Formula & Symmetry & Functional & Result \\
\hline
rhombohedral Lu₃ScO₆ & R3̄ & r²SCAN & shear elastic modulus 75 GPa; modulus of elasticity in tension 196 GPa \\
Hf3ZrO & C2/m & linear response in r2SCAN & electron-phonon coupling constant λ (r2SCAN) 0.34 \\